Computed values

crystal & case & functional & remark & ionization energy shift with respect to the bare film (referenced to the bulk band edge, average of both faces) [eV] \\
\hline
unsupported (010) nanosheet comprising 6 cationic layers of orthorhombic Pbcn-ZrO2 & indexed on a 5.0 × 5.6 × 5.2 Å cell, with 2 H2O taken up on each face per 26 Å² cell & HSE06 on r²SCAN+rVV10 geometries & not checked against measurements; the Pbcn crystal isn't quite a minimum; the bare film is only metastable; it may have no barrier to the lower form; sensitive to the arrangement of H; only metastable & 1.22 \\
free-standing (100) slab of polar orthorhombic (Pca21) HfO2 with 6 cation layers & polar axis c, with 2 NH3 taken up on each face per 25 Å² cell & r²SCAN+rVV10 & not checked against measurements; the bare film is only metastable; it may have no barrier to the lower form; sensitive to the arrangement of H; only metastable & -3.77 \\
unsupported 6-cation-layer Hf0.5Zr0.5O2 (001) slab cleaved from the antipolar Pbca phase & indexed on a 10.0 × 5.2 × 5.1 Å cell, Hf and Zr in alternate planes, with 2 × (O replaced by NH) on each face per 53 Å² cell & one-shot HSE06 on r²SCAN+rVV10 orbitals and geometries & not checked against measurements; the bare film is only metastable; sensitive to the arrangement of H & -0.19 \\